When ZnTeO3 (zinc tellurite) (Pnma, orthorhombic) is calculated with TASK, the calculated excess of the least direct gap over the band gap in TASK is 0.12 eV.